Calculated properties

vanadium hafnium tantalum silicide (VHfTa<sub>2</sub>Si<sub>2</sub>) (Amm2), 6 GPa by DFT (LDA) → cell length a 4.338 Å, lattice parameter b 3.432 Å, c-axis lattice parameter 12.10 Å, D<sub>calc</sub> 11.93 g cm⁻³, average distance from each atom to its closest neighbor 2.541 Å, mean bond length between the Hf site and its 2 nearest neighbours 2.610 Å
AsFMg<sub>2</sub> (R-3m), 10 GPa by DFT (PBEsol) (remark: doubtful) → cell length a 4.693 Å
Hf2TiO6 (I4/mmm) by DFT (PBEsol) → cell length a 3.500 Å, c-axis lattice parameter 14.84 Å, D<sub>calc</sub> 9.149 g cm⁻³, average distance from each atom to its closest neighbor 2.134 Å, minimum first-shell distance around Ti 2.116 Å, longest Ti–neighbour distance in the first coordination sphere 2.116 Å
Ag (Fm-3m) by DFT (PBE) → cell length a 4.148 Å, D<sub>calc</sub> 10.04 g cm⁻³, average distance from each atom to its closest neighbor 2.933 Å, minimum first-shell distance around Ag 2.933 Å, longest Ag–neighbour distance in the first coordination sphere 2.933 Å [observed: a = 4.09 Å (fcc, in calcined multiphase oxide composite powder, XRD Rietveld refinement), density = 10.5 g/cm³ (bulk)]
Fe2CoNi (R-3m) by DFT (PBEsol) → cell length a 2.475 Å, c-axis lattice parameter 24.30 Å, D<sub>calc</sub> 8.860 g cm⁻³, average distance from each atom to its closest neighbor 2.475 Å
In2PAs (P3m1) by DFT (PBE) → cell length a 4.286 Å, c-axis lattice parameter 7.045 Å, D<sub>calc</sub> 4.972 g cm⁻³, average distance from each atom to its closest neighbor 2.610 Å, minimum nearest-neighbour distance for In 2.591 Å
cesium lithium bismuth chloride (Cs<sub>2</sub>LiBiCl<sub>6</sub>) (Fm-3m), 4 GPa by DFT (PBEsol) → cell length a 10.06 Å, D<sub>calc</sub> 4.528 g cm⁻³, average distance from each atom to its closest neighbor 2.651 Å, mean bond length between the Li site and its 6 nearest neighbours 2.394 Å
lithium zinc iron fluoride (LiZnFeF<sub>6</sub>) (P-31c) by PBE+U → cell length a 5.077 Å, c-axis lattice parameter 9.081 Å
AuPSSe (R3m), 3 GPa by DFT (PBEsol) → cell length a 3.503 Å, D<sub>calc</sub> 7.090 g cm⁻³
GePdPtSi (Pmn2<sub>1</sub>) by DFT (PBEsol) → cell length a 3.568 Å, lattice parameter b 5.702 Å, c-axis lattice parameter 6.049 Å, D<sub>calc</sub> 10.86 g cm⁻³, average distance from each atom to its closest neighbor 2.449 Å, minimum first-shell distance around Pd 2.481 Å
magnesium chromium sulfide (MgCr<sub>4</sub>S<sub>8</sub>) (R3m) by DFT (PBE) → cell length a 6.893 Å, c-axis lattice parameter 17.35 Å, D<sub>calc</sub> 3.410 g cm⁻³, average distance from each atom to its closest neighbor 2.385 Å, minimum first-shell distance around Mg 2.518 Å, longest Mg–neighbour distance in the first coordination sphere 2.541 Å
CsRb2V3O6 (P1) by PBE+U → cell length a 6.717 Å, lattice parameter b 8.320 Å, c-axis lattice parameter 8.841 Å
AsGaIn<sub>2</sub>P<sub>2</sub> (P3m1) by DFT (PBE) → cell length a 4.163 Å, c-axis lattice parameter 10.20 Å, D<sub>calc</sub> 4.732 g cm⁻³, average distance from each atom to its closest neighbor 2.497 Å
hafnium titanium nitride (Hf<sub>3</sub>TiN<sub>2</sub>) (Amm2), +2.4% axial strain in the [001] direction by DFT (PBEsol) → cell length a 3.162 Å, lattice parameter b 7.460 Å, c-axis lattice parameter 7.394 Å, D<sub>calc</sub> 11.64 g cm⁻³, average distance from each atom to its closest neighbor 2.168 Å, minimum first-shell distance around N 2.108 Å
ilmenite FeO<sub>3</sub>Ti, +2% axial strain in the [0001] direction by DFT (PBEsol) → cell length a 4.997 Å, c-axis lattice parameter 14.14 Å, D<sub>calc</sub> 4.941 g cm⁻³, average distance from each atom to its closest neighbor 1.922 Å, minimum first-shell distance around O 1.893 Å, longest O–neighbour distance in the first coordination sphere 2.130 Å [observed: unstrained FeO3Ti (ilmenite, R-3): a = 5.08, c = 14.08 Å, density = 4.72 g/cm³ (from specific gravity)]
Ag-Cd-Sn compound Ag<sub>5</sub>CdSn<sub>2</sub> (Pmm2) by DFT (PBEsol) → cell length a 4.743 Å, lattice parameter b 6.081 Å, c-axis lattice parameter 5.207 Å, D<sub>calc</sub> 9.831 g cm⁻³, average distance from each atom to its closest neighbor 2.925 Å
cobalt platinum palladium silicide (Co<sub>2</sub>PtPdSi<sub>2</sub>) (P-4m2), +4.5% axial strain in the [001] direction by DFT (PBE) → cell length a 3.861 Å, c-axis lattice parameter 5.705 Å, D<sub>calc</sub> 9.284 g cm⁻³, average distance from each atom to its closest neighbor 2.369 Å, minimum first-shell distance around Pd 2.512 Å, longest Pd–neighbour distance in the first coordination sphere 2.853 Å
Nb2O5 (Pmm2), +1.5% biaxial strain in the (001) plane by DFT (PBE) → cell length a 3.896 Å, lattice parameter b 7.526 Å, c-axis lattice parameter 6.172 Å, D<sub>calc</sub> 4.877 g cm⁻³, average distance from each atom to its closest neighbor 1.941 Å, minimum first-shell distance around O 1.899 Å [observed: unstrained Nb2O5 (phase not stated): density = 4.568 g/cm³ (single crystal, specific gravity, crystals from hydrosulphate fusion)]
nickel bismuth bromide (Ni<sub>2</sub>BiBr) (R-3m), 2 GPa by DFT (PBE) → cell length a 3.580 Å, c-axis lattice parameter 20.01 Å, D<sub>calc</sub> 9.109 g cm⁻³, average distance from each atom to its closest neighbor 2.647 Å, mean bond length between the Ni site and its 6 nearest neighbours 2.656 Å
Ta2NbVO10 (Pm) by DFT (PBE) → cell length a 3.957 Å, lattice parameter b 3.805 Å, c-axis lattice parameter 12.79 Å, D<sub>calc</sub> 5.741 g cm⁻³, average distance from each atom to its closest neighbor 1.844 Å, lattice angle β of the conventional cell 90.04 degrees
titanium niobium silicide (TiNbSi<sub>2</sub>) (Immm), -0.5% equibiaxial strain in (001) by DFT (PBEsol) → cell length a 3.519 Å, lattice parameter b 4.452 Å, c-axis lattice parameter 7.544 Å, D<sub>calc</sub> 5.534 g cm⁻³, average distance from each atom to its closest neighbor 2.568 Å, minimum first-shell distance around Si 2.556 Å
hafnium zirconium molybdenum nitride (HfZrMo<sub>2</sub>N<sub>4</sub>) (Pmm2), +1% equibiaxial strain in (001) by DFT (r2SCAN) → cell length a 3.027 Å, lattice parameter b 5.622 Å, c-axis lattice parameter 5.174 Å, D<sub>calc</sub> 9.765 g cm⁻³, average distance from each atom to its closest neighbor 2.216 Å, minimum first-shell distance around N 2.199 Å
HfSiO<sub>4</sub> (hafnium silicate) (P-4m2), 5 GPa by DFT (PBEsol) → cell length a 3.298 Å, c-axis lattice parameter 5.284 Å, D<sub>calc</sub> 7.816 g cm⁻³, average distance from each atom to its closest neighbor 1.875 Å, mean bond length between the Si site and its 4 nearest neighbours 1.817 Å [observed: HfSiO4 (hafnon, zircon type, I41/amd) at ambient pressure: density = 7 g/cm³]
GeO<sub>4</sub>Si (P1) by DFT (r2SCAN) → cell length a 4.984 Å, lattice parameter b 7.197 Å, c-axis lattice parameter 7.260 Å, D<sub>calc</sub> 2.537 g cm⁻³, average distance from each atom to its closest neighbor 1.647 Å, minimum first-shell distance around Si 1.607 Å